Computed values

1. Hf(10-11) [P63/mmc] on a SrZrO3(110) [Pm-3m] substrate: r2SCAN+rVV10 (remark: this method failed a lab check: work of separation) work of separation per unit area 2.24 J/m²
2. film of TiC on 6H-SiC(000-1): r2SCAN with HSE06 band edges (remark: this method failed its lab check) φ_Bn 0.23 eV, φ_Bp 2.68 eV